Formula & Symmetry & Case & Method & Lowest zone-centre optic mode frequency (negative when imaginary) [cm-1] \\
\hline
C₃S₈ & #2 & at 4.5 GPa & PET-OMat-S+D3(BJ) (machine-learned potential) & 56.64 \\
CuNiCo₂ & #11 & - & PET-OMat-S (machine-learned potential) & 83.70 \\